Relaxed structures from a DFT study of interstitial C near the interface of Al2O3 on 4H-SiC(0001)

They can include metastable forms and reference structures, such as a clean host or a free molecule. Learned potentials proposed many of the starting structures, and made any amorphous part.

A periodic cell (Al100C151H8O162Si150, charge -1, net moment 1 μB), relaxed in HSE06:
571
Lattice="10.6706 11.0892 0 -11.5242 11.0892 0 0.2194 0.2714 24.2736" pbc="T T T"
C -3.361 11.878 0.129
C 7.737 11.878 0.128
C -0.785 3.073 0.226
C -3.798 3.738 0.221
C -4.627 6.647 0.235
C 0.421 8.199 0.214
C -5.525 9.618 0.191
C 5.574 9.62 0.184
C -1.21 14.163 0.223
C -4.221 14.828 0.216
C -7.253 15.518 0.182
C 3.841 15.519 0.186
C -5.05 17.737 0.226
C -0.003 19.289 0.212
C 0.044 0.081 0.291
C -7.683 7.51 0.283
C 3.417 7.509 0.267
C -2.434 8.903 0.262
C -8.523 10.472 0.276
C 2.572 10.473 0.267
C -0.385 11.171 0.29
C -6.362 12.597 0.322
C 4.734 12.598 0.323
C -2.857 19.993 0.252
C 2.203 2.329 0.373
C 1.279 5.226 0.37
C -1.651 5.969 0.434
C 1.774 13.417 0.374
C 0.851 16.318 0.371
C -2.075 17.059 0.431
Si -2.504 2.512 0.796
Si -6.373 6.182 0.775
Si 4.728 6.183 0.765
Si -4.217 8.391 0.8
Si 6.883 8.393 0.792
Si -5.051 11.345 0.812
Si 6.046 11.346 0.809
Si -2.928 13.601 0.795
Si -5.927 14.35 0.847
Si 0.448 1.831 0.884
Si -3.38 5.439 0.91
Si 1.691 7.006 0.865
Si -7.19 9.201 0.909
Si 3.907 9.202 0.898
Si -10.235 9.89 0.888
Si 0.861 9.891 0.885
Si -2.11 10.672 0.861
Si 8.988 10.672 0.858
Si 0.02 12.92 0.886
Si 5.167 14.35 0.851
Si -3.804 16.529 0.905
Si 1.263 18.095 0.873
Si 2.625 4.046 1.005
Si -1.197 7.69 0.995
Si -8.046 12.153 0.988
Si 3.05 12.152 0.985
Si 2.195 15.134 1.007
Si -1.622 18.78 0.991
Si -0.403 4.73 1.057
Si -0.829 15.82 1.057
C -2.506 2.511 2.727
C -6.372 6.215 2.712
C 4.727 6.215 2.703
C -4.2 8.428 2.719
C 6.899 8.428 2.711
C -5.063 11.375 2.729
C 6.034 11.375 2.727
C -2.931 13.601 2.728
C 0.483 1.793 2.778
C 2.61 4.015 2.849
C -3.375 5.46 2.794
C 1.742 6.957 2.771
C -1.225 7.696 2.847
C -7.216 9.195 2.783
C 3.881 9.195 2.773
C -10.191 9.914 2.779
C 0.905 9.916 2.776
C -2.083 10.658 2.759
C 9.015 10.657 2.756
C -8.06 12.137 2.831
C 3.036 12.137 2.829
C 0.056 12.883 2.781
C -5.929 14.348 2.751
C 5.166 14.348 2.756
C -3.799 16.55 2.79
C 1.315 18.046 2.779
C -1.65 18.785 2.845
C -0.388 4.73 2.886
C 2.181 15.104 2.853
C -0.813 15.819 2.888
Si -1.236 1.292 3.394
Si -2.109 4.223 3.434
Si -5.089 4.985 3.392
Si 3.04 5.75 3.413
Si -2.946 7.193 3.41
Si -5.92 7.937 3.362
Si 5.178 7.938 3.352
Si -8.919 8.679 3.415
Si 2.178 8.681 3.407
Si -0.806 9.431 3.418
Si -3.788 10.151 3.38
Si 7.309 10.151 3.376
Si -6.761 10.9 3.416
Si 4.335 10.9 3.412
Si -9.776 11.636 3.419
Si 1.321 11.637 3.421
Si -1.661 12.382 3.398
Si -4.638 13.107 3.366
Si 6.458 13.106 3.367
Si -7.618 13.868 3.434
Si 3.477 13.867 3.439
Si -2.534 15.313 3.435
Si -5.513 16.075 3.385
Si 2.611 16.837 3.421
Si -3.371 18.282 3.406
Si -1.232 20.519 3.418
Si 0.903 3.5 3.461
Si 0.053 6.468 3.46
Si 0.476 14.589 3.466
Si -0.373 17.556 3.464
C -1.231 1.289 5.292
C 0.908 3.498 5.333
C -2.095 4.232 5.318
C 3.041 5.732 5.304
C 0.053 6.46 5.333
C -2.943 7.198 5.3
C -5.924 7.936 5.27
C 5.175 7.936 5.26
C 2.183 8.675 5.297
C -0.803 9.428 5.303
C 7.307 10.149 5.274
C -3.79 10.151 5.279
C -6.774 10.895 5.3
C 4.323 10.895 5.297
C -9.769 11.633 5.306
C 1.329 11.633 5.308
C -1.655 12.379 5.298
C -4.643 13.108 5.274
C 6.452 13.107 5.274
C -7.624 13.856 5.314
C 3.472 13.855 5.32
C 0.483 14.586 5.341
C -2.518 15.322 5.32
C -5.505 16.074 5.282
C 5.589 16.074 5.289
C 2.614 16.818 5.313
C -0.372 17.548 5.339
C -3.367 18.287 5.295
C 1.758 19.762 5.306
C -1.228 20.516 5.304
Si 0.476 1.772 5.936
Si 2.618 4.001 5.933
Si -0.382 4.73 5.942
Si -3.373 5.474 5.924
Si 4.751 6.218 5.916
Si 1.759 6.955 5.939
Si -1.234 7.7 5.927
Si -4.222 8.431 5.917
Si 6.877 8.428 5.911
Si -7.202 9.167 5.922
Si 3.896 9.166 5.912
Si 0.904 9.906 5.929
Si -2.087 10.654 5.92
Si 9.009 10.652 5.916
Si -5.067 11.383 5.912
Si 6.03 11.381 5.911
Si -8.058 12.126 5.924
Si 3.04 12.126 5.931
Si 0.053 12.861 5.946
Si -2.945 13.6 5.929
Si 8.15 13.598 5.927
Si -5.913 14.348 5.915
Si 5.184 14.347 5.923
Si 2.192 15.087 5.947
Si -3.797 16.564 5.921
Si 4.321 17.307 5.927
Si -1.66 18.787 5.928
Si 0.48 20.995 5.931
Si -0.804 15.818 5.952
Si 1.335 18.04 5.951
C 0.482 1.769 7.817
C 2.619 3.994 7.814
C -0.379 4.728 7.822
C -3.36 5.478 7.802
C 4.755 6.212 7.802
C 1.758 6.942 7.818
C -1.231 7.701 7.802
C -4.225 8.43 7.802
C 6.877 8.424 7.795
C -7.207 9.167 7.814
C 3.892 9.16 7.798
C 0.908 9.894 7.808
C -2.087 10.653 7.804
C 9.009 10.651 7.798
C -5.076 11.378 7.795
C 6.023 11.373 7.791
C -8.057 12.127 7.804
C 3.041 12.123 7.812
C 0.062 12.857 7.83
C -2.948 13.6 7.815
C 8.148 13.597 7.813
C 5.19 14.349 7.808
C -5.909 14.35 7.8
C 2.194 15.079 7.831
C -0.799 15.815 7.834
C -3.783 16.567 7.8
C 4.324 17.304 7.814
C 1.336 18.027 7.834
C -1.656 18.788 7.803
C 0.485 20.985 7.812
Si -0.813 2.995 8.436
Si 1.333 5.217 8.45
Si -1.657 5.982 8.44
Si -4.636 6.702 8.45
Si 3.467 7.435 8.435
Si -2.519 8.926 8.437
Si 5.599 9.647 8.443
Si -8.484 10.406 8.448
Si 2.611 10.395 8.44
Si -0.368 11.124 8.441
Si -3.382 11.871 8.437
Si 7.714 11.867 8.44
Si -6.345 12.622 8.42
Si 4.758 12.616 8.429
Si -9.33 13.359 8.442
Si -1.236 14.081 8.446
Si -7.193 15.576 8.432
Si 3.905 15.575 8.447
Si -2.079 17.068 8.444
Si -5.059 17.789 8.447
Si -2.944 20.013 8.434
Si -0.8 22.213 8.429
Si 0.475 8.171 8.452
Si -5.501 9.655 8.454
Si 1.775 13.355 8.473
Si -4.208 14.86 8.45
Si 6.891 14.858 8.457
Si 0.914 16.299 8.479
Si 3.042 18.531 8.457
Si 0.051 19.257 8.451
C -0.823 2.984 10.316
C 1.333 5.197 10.348
C -1.638 6 10.308
C -4.627 6.7 10.329
C 3.456 7.415 10.32
C 0.483 8.155 10.349
C -2.526 8.934 10.312
C 8.577 8.931 10.311
C 5.586 9.626 10.335
C 2.61 10.389 10.324
C -0.364 11.107 10.323
C -3.409 11.865 10.328
C 7.693 11.858 10.331
C -6.346 12.635 10.289
C 4.765 12.624 10.293
C -9.324 13.364 10.35
C -1.251 14.065 10.325
C -7.194 15.566 10.324
C 3.913 15.568 10.334
C -2.059 17.085 10.313
C -5.051 17.778 10.332
C 0.062 19.244 10.342
C -0.793 22.2 10.307
C -5.514 9.647 10.354
C -8.485 10.421 10.35
C 1.789 13.353 10.39
C -4.201 14.883 10.36
C 6.908 14.88 10.368
C 0.92 16.277 10.389
C 3.034 18.527 10.351
Si 0.476 1.755 10.891
Si 2.628 3.998 10.94
Si -0.401 4.729 10.924
Si 4.766 6.207 10.927
Si 3.875 9.131 10.917
Si -2.1 10.654 10.899
Si 9.001 10.652 10.903
Si 0.056 12.841 10.922
Si -2.977 13.586 10.896
Si 8.131 13.58 10.9
Si -5.9 14.349 10.913
Si 5.205 14.341 10.919
Si -0.826 15.806 10.946
Si 4.346 17.3 10.939
Si 0.482 20.966 10.941
Si -3.308 5.542 11.026
Si 1.757 6.908 10.955
Si -1.243 7.722 10.963
Si -4.226 8.417 10.988
Si 6.877 8.409 10.984
Si -7.221 9.161 10.955
Si 0.916 9.872 10.963
Si 5.975 11.347 10.983
Si -5.124 11.373 10.973
Si 3.085 12.104 10.962
Si -8.033 12.152 10.953
Si 2.233 15.077 11.006
Si -3.728 16.622 11.027
Si 1.334 18.002 10.974
Si -1.662 18.809 10.957
H 0.501 1.707 12.366
H 4.733 6.186 12.417
H 0.06 12.789 12.398
H 4.329 17.29 12.427
O -0.469 4.721 12.51
O -2.044 10.742 12.532
O 9.098 10.745 12.535
O -3.143 13.536 12.547
O -0.949 15.753 12.526
O 2.778 4.014 12.622
O -3.095 5.745 12.646
O 1.851 6.854 12.617
O -1.369 7.913 12.615
O -4.205 8.291 12.585
O 6.923 8.261 12.58
O 3.746 9.148 12.566
O -7.357 9.264 12.606
O 0.897 9.678 12.611
O 5.755 11.285 12.593
O -5.366 11.41 12.595
O 3.252 12.05 12.586
O -7.894 12.253 12.629
O 8.047 13.497 12.558
O -5.922 14.286 12.583
O 5.24 14.312 12.574
O 1.422 17.983 12.635
O -1.768 18.996 12.608
O 0.46 20.777 12.583
O 2.442 15.146 12.682
O -3.495 16.774 12.662
Al 4.217 10.732 13.419
Al -6.858 10.834 13.473
Al -7.506 13.998 13.549
Al -3.023 7.42 13.558
Al -2.218 15.245 13.636
Al -3.389 18.535 13.556
Al -1.609 4.217 13.721
Al 2.081 8.455 13.652
Al -1.021 9.439 13.689
Al 9.165 12.188 13.728
Al 1.588 19.612 13.672
Al -1.356 20.569 13.673
Al -2.002 12.141 13.765
Al -4.632 13.487 13.76
Al 6.626 13.591 13.813
Al 3.789 14.166 13.751
Al 2.552 5.409 13.935
Al 2.147 16.575 13.949
O -0.714 2.676 14.124
O -1.293 13.737 14.126
O 10.498 11.168 14.39
O -0.758 11.076 14.482
O -3.196 3.878 14.585
O -2.451 8.89 14.619
O 2.774 9.961 14.594
O -8.376 10.171 14.596
O -3.611 12.139 14.6
O 7.61 12.174 14.639
O -6.387 13.058 14.631
O -3.82 14.903 14.587
O -2.807 20.011 14.604
O 3.937 4.394 14.724
O 2.857 7.049 14.732
O 2.433 18.259 14.737
O 0.471 8.85 14.807
O 5.139 13.423 14.765
O 3.602 15.714 14.774
O 0.052 19.932 14.778
Al 0.978 10.777 14.859
Al -10.006 11.059 14.889
C 1.55 12.638 14.876
O -9.472 12.772 14.912
O 2.885 12.984 14.891
O 0.83 15.722 14.947
O 1.287 4.553 14.989
Al 0.18 13.973 15.031
O -1.771 16.337 15.048
Al 0.735 2.809 15.086
O -1.26 5.366 15.065
O -5.963 10.491 15.148
O 5.077 10.675 15.145
O -3.898 17.942 15.233
O -3.506 6.83 15.251
Al -3.573 16.262 15.726
Al -3.129 5.184 15.776
Al -4.431 11.204 15.791
Al 6.661 11.302 15.791
Al 0.186 5.519 16.02
Al -0.3 16.625 15.98
Al -7.291 9.643 16.073
Al 3.811 9.697 16.095
Al 4.262 12.551 16.076
Al -2.975 8.385 16.233
Al -6.799 12.487 16.238
Al -3.387 19.526 16.209
Al -7.088 15.506 16.414
Al 2.853 7.21 16.486
Al 4.085 15.565 16.459
Al 2.394 18.291 16.494
O -0.142 2.418 16.646
O -10.526 10.713 16.637
O -0.668 13.527 16.638
O 0.522 18.031 16.621
Al -0.068 19.754 16.602
O 0.996 6.927 16.652
Al 0.361 8.634 16.676
O 0.502 10.596 16.69
O -6.581 8.049 16.844
O 4.544 8.059 16.793
O -5.308 15.497 16.769
O 5.891 15.548 16.795
O -8.803 8.922 16.859
O 2.322 8.914 16.915
O -3.74 10.035 16.905
O 7.328 10.055 16.864
O -5.142 12.496 16.901
O -7.641 11.151 17.036
O 3.439 11.199 17.049
O 5.928 12.465 16.963
O -7.478 13.886 17.138
O -1.425 8.419 17.185
O 3.742 13.959 17.196
O -1.835 19.603 17.153
O -2.143 5.115 17.329
O 3.27 5.571 17.274
O -2.641 16.209 17.318
O 2.829 16.684 17.291
Al -0.231 12.048 17.491
Al 0.226 0.98 17.586
O -0.083 15.828 17.631
O 0.383 4.714 17.66
O -3.82 7.462 17.729
Al 6.381 14.034 17.703
Al -4.701 14.065 17.699
O -4.244 18.58 17.707
Al -1.057 3.6 17.768
Al -1.509 14.705 17.771
Al -9.189 10.466 17.872
Al 1.913 10.504 17.857
O -3.029 13.774 18.117
O 8.09 13.759 18.103
Al -5.479 7.81 18.217
Al 5.618 7.821 18.192
O 1.376 12.25 18.338
Al 1.908 5.189 18.433
Al -2.442 6.518 18.366
O -9.685 12.215 18.401
Al 1.456 16.269 18.413
Al -2.898 17.615 18.36
O -1.471 11.29 18.536
Al 2.869 13.213 18.52
O 9.647 11.25 18.55
Al -8.239 13.217 18.582
O 0.142 20.19 18.636
O 0.553 9.029 18.659
Al -3.961 10.346 18.692
Al 7.091 10.356 18.658
O -5.543 9.508 18.907
O 5.517 9.516 18.883
Al -1.206 9.058 19.013
Al -1.645 20.211 18.972
O -0.461 2.626 19.236
O 2.395 3.571 19.222
O 1.951 14.657 19.187
O -0.935 13.789 19.276
O -8.402 10.008 19.359
O 2.637 10.061 19.389
Al -2.382 12.604 19.405
Al 8.705 12.577 19.402
O -5.385 14.575 19.37
O 5.73 14.569 19.382
O -1.724 18.375 19.425
O -5.744 6.481 19.524
O 5.356 6.487 19.51
O -1.285 7.252 19.464
O -6.927 12.29 19.491
O 4.148 12.298 19.512
O -2.906 9.327 19.63
O 8.165 9.348 19.602
O -4.165 11.931 19.566
O 6.938 11.927 19.567
O 1.705 6.443 19.708
Al -6.791 10.483 19.684
Al 4.273 10.494 19.675
O 1.257 17.536 19.688
O -2.969 5.535 19.764
Al 1.778 8.437 19.841
O -3.4 16.635 19.762
Al 1.339 19.523 19.843
Al -4.624 5.135 19.942
Al -5.056 16.231 19.943
Al 1.018 2.846 20.114
Al 0.587 13.934 20.088
Al -5.601 13.153 20.454
Al 5.475 13.156 20.46
O -7.735 8.135 20.623
O 3.398 8.167 20.579
Al -1.688 6.292 20.943
Al -2.101 17.403 20.919
O -0.891 9.711 20.98
O 1.076 12.468 21.044
O -1.333 20.813 20.958
Al -6.681 6.899 21.062
Al 4.419 6.913 21.053
O -10.013 12.47 21.061
O 0.674 4.182 21.199
O -1.92 12.261 21.212
O 9.182 12.273 21.211
O 0.273 15.267 21.202
Al 1.493 5.818 21.438
Al -2.586 9.2 21.429
Al 8.503 9.206 21.398
O -6.597 10.331 21.449
O 4.505 10.34 21.443
Al 1.074 16.905 21.426
O 1.37 9.05 21.54
Al -0.384 11.374 21.499
Al 10.714 11.37 21.502
O 0.928 20.192 21.53
O 3.423 5.491 21.616
O -7.107 13.653 21.618
O 3.987 13.661 21.63
O 2.99 16.572 21.617
O -2.83 7.411 21.729
O -0.509 17.942 21.734
O -3.253 18.508 21.71
O -4.654 5.16 21.786
O -0.094 6.832 21.759
O -4.324 13.444 21.799
O 6.763 13.437 21.805
O -5.076 16.25 21.782
O -5.384 7.882 21.868
O 5.722 7.887 21.859
O -1.863 4.695 22.023
Al -8.082 9.335 22.049
Al 3.025 9.343 22.038
O -3.841 10.367 21.982
O 7.261 10.371 21.978
O -2.277 15.798 22.014
Al -8.54 12.539 22.136
Al 2.549 12.545 22.122
Al -3.276 12.041 22.385
Al 7.82 12.044 22.382
Al -3.455 3.964 22.526
Al -0.018 8.524 22.537
Al -5.358 9.599 22.499
Al 5.743 9.606 22.489
Al -3.866 15.061 22.521
Al -0.446 19.623 22.534
Al -4.226 6.79 22.579
Al -7.587 15.164 22.622
Al 3.502 15.161 22.628
Al -4.644 17.886 22.569
Al -0.266 4.217 22.74
Al -0.682 15.305 22.732
O 2.744 10.971 23.041
O -7.577 8.066 23.148
O 3.527 8.063 23.13
O -1.746 9.146 23.14
O -8.346 10.969 23.052
O -2.171 20.236 23.128
O 2.608 2.819 23.195
O 1.226 5.255 23.233
O -11.147 11.43 23.153
O -0.051 11.437 23.152
O 2.17 13.907 23.195
O 0.792 16.361 23.233
H -6.167 12.863 23.503
H 4.928 12.867 23.504
H -1.379 6.288 23.62
H -1.801 17.375 23.617
